{"formula": "MoReS4", "case": "substitutional Bi on the Re site (Bi_Re) in a sheet, under +1.6% of biaxial strain in its plane, 16.7% Bi", "xc": "GGA-PBE", "height between the outermost atoms [Å]": 3.272, "mean distance from the doped site to its 6 nearest neighbours [Å]": 2.752, "change in area per atom [%]": 0.000}
{"formula": "monoclinic AuH4Li3O4", "sg": "Cm, #8", "case": "isolated sheet, 2 layers", "xc": "PBE+D3(BJ)", "height between the outermost atoms [Å]": 9.704, "mean spacing of the layers [Å]": 5.372}
{"formula": "HfS2", "case": "neutral S vacancy in a sheet, 36-atom cell", "xc": "GGA-PBEsol", "height between the outermost atoms [Å]": 3.120, "mean outward shift of the defect site's first shell of neighbours [Å]": 0.381, "largest shift of a host atom [Å]": 0.381}
{"formula": "Bi2Sb2S3Te3", "case": "neutral Te vacancy (site 1 of 3) in a sheet, 20-atom cell", "xc": "GGA-PBE", "height between the outermost atoms [Å]": 7.479, "mean outward shift of the defect site's first shell of neighbours [Å]": -0.124, "largest shift of a host atom [Å]": 0.591}
{"formula": "Bi3SbTe6", "case": "neutral Sb-on-Bi antisite (Sb_Bi) (site 2 of 3) in a sheet, 20-atom cell", "xc": "GGA-PBE", "height between the outermost atoms [Å]": 7.547, "mean outward shift of the defect site's first shell of neighbours [Å]": -0.055, "largest shift of a host atom [Å]": 0.085}
{"formula": "S5SeW3", "case": "neutral W-site vacancy (V_W) (next to 4 S and 2 Se) in a sheet, 27-atom cell", "xc": "GGA-PBEsol", "height between the outermost atoms [Å]": 3.404, "mean outward shift of the defect site's first shell of neighbours [Å]": -0.025, "largest shift of a host atom [Å]": 0.118}
{"formula": "PdSe5Ta2", "case": "neutral Pd-site vacancy (V_Pd) in a sheet, 32-atom cell", "xc": "GGA-PBEsol", "height between the outermost atoms [Å]": 4.671, "mean outward shift of the defect site's first shell of neighbours [Å]": -0.269, "largest shift of a host atom [Å]": 0.438}
{"formula": "BiSbTe3", "case": "substitutional Si on the Bi site (Si_Bi) in a sheet, 25% Si", "xc": "GGA-PBE", "height between the outermost atoms [Å]": 7.508, "mean distance from the doped site to its 6 nearest neighbours [Å]": 2.923, "change in area per atom [%]": -2.694}
{"formula": "HfTe2 (hafnium ditelluride)", "case": "neutral Te-site vacancy (V_Te) in a sheet, 36-atom cell", "xc": "GGA-PBEsol", "height between the outermost atoms [Å]": 3.773, "mean outward shift of the defect site's first shell of neighbours [Å]": 0.400, "largest shift of a host atom [Å]": 0.402}
{"formula": "Hf2S4Te2Zr", "case": "neutral Zr-on-Hf antisite (Zr_Hf) in a sheet, 36-atom cell", "xc": "r²SCAN", "height between the outermost atoms [Å]": 3.747, "mean outward shift of the defect site's first shell of neighbours [Å]": 0.022, "largest shift of a host atom [Å]": 0.025}
{"formula": "HfO2 (hafnium oxide)", "case": "neutral Hf-site vacancy (V_Hf) in a sheet, 36-atom cell", "xc": "GGA-PBE", "height between the outermost atoms [Å]": 2.111, "mean outward shift of the defect site's first shell of neighbours [Å]": 0.208, "largest shift of a host atom [Å]": 0.209}
{"formula": "GeSb2Se2Te2", "case": "neutral Sb-on-Ge antisite in a sheet, 28-atom cell", "xc": "r²SCAN", "height between the outermost atoms [Å]": 10.88, "mean outward shift of the defect site's first shell of neighbours [Å]": 0.123, "largest shift of a host atom [Å]": 0.125}